Calculated properties

Compound; Symmetry; Theory; Strong-absorption edge at α = 10 × 10⁴ cm⁻¹ [eV]; Reflectivity R(λ = 589 nm) [%]; Refractive index at 589 nm; Extinction coefficient at 589 nm; Refractive index at 193 nm; Extinction coefficient at 193 nm
LiCa₂NS; P4/mmm, tetragonal; WC; 2.621; 23.29; 2.858; 0.142; 1.825; 1.576
CaBiO₂I; I4mm, tetragonal; DFT (PBEsol); 2.908; 22.05; 2.770; 0.000; 1.727; 1.772